DFT results

C40 NbSi2 (+3% [1-100] uniaxial strain, lateral dimensions fixed) was studied in PET-OMat-S (machine-learned potential), where its energy relative to the unstrained cell equals 12.41 meV/atom and its uniaxial stress, positive in tension equals 8.533 GPa.
Within PET-MAD-S 1.6 (machine-learned potential), AlGaO3 (R3c) (+1% (0001) biaxial strain) is found to have an energy relative to the unstrained cell of 3.030 meV/atom and a mean in-plane stress, positive in tension of 5.235 GPa.
Within PET-OMAD-S (machine-learned potential), TiZrHf2O8 (P-4m2) (biaxially strained by +2.4% in the (001) plane, cell otherwise fixed) is found to have an energy relative to the unstrained cell of 20.04 meV/atom and a mean in-plane stress, positive in tension of 9.514 GPa.
BiBa4As (Cmcm) (biaxially strained by +2.25% in the (100) plane, cell otherwise fixed) was studied in GGA-PBE (remark: doubtful), where its energy relative to the unstrained cell equals 7.509 meV/atom.
Within MACE-MPA-0 (machine-learned potential), Ti2Sc2O7 (C2/m) (uniaxial [100] strain of +0.75%) is found to have an energy relative to the unstrained cell of 0.437 meV/atom and a uniaxial stress, positive in tension of 1.378 GPa.
PdFe (R-3m) (-1% (0001) biaxial strain) was studied in MEAM (force field), where its energy relative to the unstrained cell equals 2.917 meV/atom and its mean in-plane stress, positive in tension equals -3.508 GPa.
A sheet of HfNbS4 (-1% biaxial strain in its plane) was studied in CHGNet 0.3.0 (machine-learned potential), where its energy relative to the unstrained cell equals 0.970 meV/atom and its mean in-plane stress, positive in tension equals -0.459 N/m.
Within CHGNet 0.3.0 (machine-learned potential), FeCoPdNi (Pmmm) (-3% biaxial strain in the (100) plane) is found to have an energy relative to the unstrained cell of 4.411 meV/atom and a mean in-plane stress, positive in tension of -2.178 GPa.
Within MACE-MPA-0 (machine-learned potential), rock-salt EuO (uniaxial [111] strain of -0.5%) is found to have an energy relative to the unstrained cell of 0.191 meV/atom and a uniaxial stress, positive in tension of -0.745 GPa.
Within MEAM (force field), Ni2CoMn (Pmmm) (uniaxial [100] strain of -1%) is found to have an energy relative to the unstrained cell of 0.757 meV/atom and a uniaxial stress, positive in tension of -2.176 GPa.
MnRbTe2 (I-4m2) (biaxially strained by +3% in the (001) plane, cell otherwise fixed) was studied in GGA-PBEsol (remark: doubtful), where its energy relative to the unstrained cell equals 9.766 meV/atom.
Within MACE-MPA-0 (machine-learned potential), CaF2-type NiSi2 (-1.2% (001) biaxial strain) is found to have an energy relative to the unstrained cell of 2.323 meV/atom and a mean in-plane stress, positive in tension of -2.317 GPa.
GaScMgO4 (R3m) (uniaxial [0001] strain of +1.5%) was studied in GGA-PBE, where its energy relative to the unstrained cell equals 1.286 meV/atom and its uniaxial stress, positive in tension equals 2.481 GPa.
NaKGeF6 (F-43m) (-1.5% (001) biaxial strain) was studied in GGA-PBEsol, where its energy relative to the unstrained cell equals 2.467 meV/atom and its mean in-plane stress, positive in tension equals -1.396 GPa.
Within GGA-PBEsol, a sheet of GaSe (+2% biaxial strain in its plane) is found to have an energy relative to the unstrained cell of 6.071 meV/atom and a mean in-plane stress, positive in tension of 1.676 N/m.
Within GGA-PBEsol, Pb2Hg3SeTe4 (Imm2) (+1.2% shear strain between [001] and [100]) is found to have an energy relative to the unstrained cell of 0.105 meV/atom and a shear stress of 0.087 GPa.
Within DFT-LDA, GeSb2S4 (R3m) (uniaxial [11-20] strain of +1.5%) is found to have an energy relative to the unstrained cell of 1.121 meV/atom and a uniaxial stress, positive in tension of 1.134 GPa.
ZrTi3Nb2N6 (P4/mmm) (+3% uniaxial strain along [100]) was studied in PET-MAD-S 1.6 (machine-learned potential), where its energy relative to the unstrained cell equals 7.683 meV/atom and its uniaxial stress, positive in tension equals 7.752 GPa.
Within PET-OMat-S (machine-learned potential), Mg2KRbF6 (P4/mmm) (biaxially strained by -2.4% in the (001) plane, cell otherwise fixed) is found to have an energy relative to the unstrained cell of 8.392 meV/atom and a mean in-plane stress, positive in tension of -4.387 GPa.
Within rSCAN, zinc-blende ZnSe (F-43m) (-2.25% (110) biaxial strain) is found to have an energy relative to the unstrained cell of 9.141 meV/atom and a mean in-plane stress, positive in tension of -2.949 GPa.
Within SevenNet-l3i5 (machine-learned potential), Li2TaNbO6 (R-3) (-1% biaxial strain in the (0001) plane) is found to have an energy relative to the unstrained cell of 1.569 meV/atom and a mean in-plane stress, positive in tension of -2.292 GPa.
Within GGA-PBEsol, B1 LaN (+3% (001) biaxial strain) is found to have an energy relative to the unstrained cell of 20.98 meV/atom and a mean in-plane stress, positive in tension of 6.196 GPa.
AuCu2I3 (P3m1) (-1.2% uniaxial strain along [11-20]) was studied in PET-OMat-S (machine-learned potential), where its energy relative to the unstrained cell equals 0.353 meV/atom and its uniaxial stress, positive in tension equals -0.325 GPa.
Within PET-OMat-S (machine-learned potential), PbCu2O2 (C2/c) (+2.25% shear, axes [001] and [010]) is found to have an energy relative to the unstrained cell of 0.574 meV/atom and a shear stress of 0.522 GPa.